{"compound": "orthorhombic CrMnB", "space_group": "Fddd", "method": "r2SCAN meta-GGA", "magnetic moment [μB per atom]": 0.00}
{"compound": "tetragonal MnFe₂PtN", "space_group": "P4/mmm", "method": "r2SCAN meta-GGA", "magnetic moment [μB per atom]": 1.94}
{"compound": "cubic K₄MnNp₃O₁₂", "space_group": "Im3̄m", "method": "r2SCAN meta-GGA", "magnetic moment [μB per atom]": 0.00}
{"compound": "Rb2PuBr4F2", "space_group": "C2/m", "method": "r2SCAN+rVV10", "magnetic moment [μB per atom]": 0.44}
{"compound": "trigonal V₃CrGa₂N₂", "space_group": "P3m1", "method": "r2SCAN meta-GGA", "magnetic moment [μB per atom]": 0.00}
{"compound": "K3NiPd2O6", "space_group": "C2/m", "method": "r2SCAN+U", "magnetic moment [μB per atom]": 0.25}
{"compound": "orthorhombic LiBaNpSe₃", "space_group": "Cmcm", "method": "r2SCAN+rVV10", "magnetic moment [μB per atom]": 0.67}
{"compound": "TlAm2F8", "space_group": "C2/m", "method": "r2SCAN meta-GGA", "magnetic moment [μB per atom]": 0.00}
{"compound": "orthorhombic La₂MnNi₉", "space_group": "Cmmm", "method": "r2SCAN meta-GGA", "magnetic moment [μB per atom]": 0.54}
{"compound": "monoclinic Cs₂Ac₂US₆", "space_group": "C2/m", "method": "r2SCAN+rVV10", "magnetic moment [μB per atom]": 0.18}
{"compound": "hexagonal Ac₃AlVS₇", "space_group": "P6₃", "method": "r2SCAN meta-GGA", "magnetic moment [μB per atom]": 0.00}
{"compound": "HfTi3In4", "space_group": "Pmma", "method": "r2SCAN meta-GGA", "magnetic moment [μB per atom]": 0.00}
{"compound": "rhombohedral MgZnMn₂O₆", "space_group": "R3", "method": "r2SCAN+U", "magnetic moment [μB per atom]": 0.60}
{"compound": "orthorhombic Y₆Cu₂In", "space_group": "Immm", "method": "r2SCAN meta-GGA", "magnetic moment [μB per atom]": 0.05}
{"compound": "trigonal KCaPuBr₆", "space_group": "P3̄1c", "method": "r2SCAN+U", "magnetic moment [μB per atom]": 0.56}
{"compound": "tetragonal YSc₅Pd₄", "space_group": "P4/mmm", "method": "r2SCAN meta-GGA", "magnetic moment [μB per atom]": 0.00}
{"compound": "rhombohedral Eu₂BN₂Br", "space_group": "R3̄m", "method": "r2SCAN meta-GGA", "magnetic moment [μB per atom]": 2.33}
{"compound": "rhombohedral CuNi₂GeO₆", "space_group": "R3", "method": "r2SCAN+U", "magnetic moment [μB per atom]": 0.10}
{"compound": "cubic Li₆Ce₄F₁₉", "space_group": "I23", "method": "r2SCAN+U", "magnetic moment [μB per atom]": 0.10}
{"compound": "BiMnTeO6", "space_group": "P21/c", "method": "r2SCAN+U", "magnetic moment [μB per atom]": 0.00}
{"compound": "rhombohedral Mg₄Mn₉O₁₃", "space_group": "R3m", "method": "r2SCAN+U", "magnetic moment [μB per atom]": 0.00}
{"compound": "tetragonal VCr₃Pt₁₂", "space_group": "P4/mmm", "method": "r2SCAN meta-GGA", "magnetic moment [μB per atom]": 0.64}
{"compound": "monoclinic AgGeTeO₆", "space_group": "C2/c", "method": "r2SCAN meta-GGA", "magnetic moment [μB per atom]": 0.00}
{"compound": "ZnNiMnTe3", "space_group": "P21/m", "method": "r2SCAN+rVV10", "magnetic moment [μB per atom]": 0.57}
{"compound": "tetragonal Ni₄Pd₄Cu₅", "space_group": "I4/m", "method": "r2SCAN meta-GGA", "magnetic moment [μB per atom]": 0.28}
{"compound": "tetragonal VCo₂Al₃", "space_group": "P4/mmm", "method": "r2SCAN meta-GGA", "magnetic moment [μB per atom]": 0.00}
{"compound": "rhombohedral Sc₈C₃NSe₃", "space_group": "R3̄m", "method": "r2SCAN meta-GGA", "magnetic moment [μB per atom]": 0.00}
{"compound": "monoclinic K₃PuO₄(OH)₂·2H₂O", "space_group": "P2₁/c", "method": "r2SCAN+U", "magnetic moment [μB per atom]": 0.06}
{"compound": "orthorhombic AgCuRuO₄", "space_group": "Imma", "method": "r2SCAN meta-GGA", "magnetic moment [μB per atom]": 0.29}
{"compound": "La6Mg3Zn", "space_group": "P21/m", "method": "r2SCAN meta-GGA", "magnetic moment [μB per atom]": 0.04}
{"compound": "CoTi4Se8", "space_group": "C2/m", "method": "r2SCAN meta-GGA", "magnetic moment [μB per atom]": 0.11}
{"compound": "FePtPaO6", "space_group": "P-31c", "method": "r2SCAN+U", "magnetic moment [μB per atom]": 0.00}